{"formula": "Tl₂YNaCl₆", "sg": "R3̄, No. 148", "xc": "DFT-r2SCAN", "electron effective mass m* [mₑ]": 0.69}
{"formula": "Ca₄GeTe₃S₂", "sg": "P1, No. 1", "xc": "DFT-PBEsol", "remark": "doubtful", "electron effective mass m* [mₑ]": 0.43}